First-principles data

HSE06 run on AgHfSi₂ (P4/nmm) finished: volume = 16.7 Å³ per atom
PET-MAD-S 1.6+D3(BJ) (machine-learned potential) run on PS3F (Pc) finished: lowest optical phonon at the zone centre (negative if imaginary) = 22.43 cm⁻¹